Simulation summary

the gas-phase protolysis Pt(MeCp)(CH3)(NH2)2 + NH3 → Pt(MeCp)(NH2)3 + CH4 was studied in PW6B95-D3(BJ)//ωB97X-D3(BJ) (remark: the same calculation in ωB97M-V missed its lab check on activation energies), where its activation enthalpy at 298 K (from separated reactants, singlet path) equals 200.1 kJ/mol.

the protolytic elimination of HCl from TaHCl4 + H2 to form TaH2Cl3 in the gas phase was studied in r2SCAN-D4//ωB97X-D3(BJ) (remark: the same calculation in ωB97M-V missed its lab check on activation energies; the saddle lies below the separated products), where its activation enthalpy at 298 K (from separated reactants, singlet path) equals 133.3 kJ/mol.

the gas-phase protolysis W((CH3)3CN)2(N(CH3)2)2 + N2H4 → W((CH3)3CN)2(N(CH3)2)(NH2NH) + HN(CH3)2 was studied in PBE0-D3(BJ)//ωB97X-D3(BJ) (remark: the same calculation in ωB97M-V missed its lab check on activation energies), where its activation enthalpy at 298 K (from separated reactants, singlet path) equals 28.3 kJ/mol.

Within r2SCAN-D4//ωB97X-D3(BJ), gas-phase abstraction from B(CH3)3 by CF3 to form B(CH2)(CH3)2 and CHF3 (remark: the same calculation in ωB97M-V missed its lab check on activation energies) is found to have an activation enthalpy at 298 K (from separated reactants, doublet path) of 11.0 kJ/mol.